Formula, Space group, System, Theory, Computed min. direct gap [eV]
NaLaTe2, "R-3m, no. 166", -, DSH, 3.170
MgZn2N2, "P-3m1, no. 164", under biaxial strain of +2% in the (0001) plane, PBEsol+D3, 0.464
K4SiGeP4, "I222, no. 23", -, ωB97X, 6.617
SnHfSiGeO7, "P1, no. 1", -1.2% uniaxial deformation along [001], AK13, 4.094
ordered Mg0.6Zn0.4O, "R-3m, no. 166", at 4 GPa, WC, 3.018
CaMg3SnN4, "Cm, no. 8", -, TASK, 2.018
RbInTe2, "I4/mcm, no. 140", -, hybrid DFT (HSE06), 2.157
InGaAl2N4, I-4, -1.5% biaxial strain in the (001) plane, DD-r2SCANH, 3.867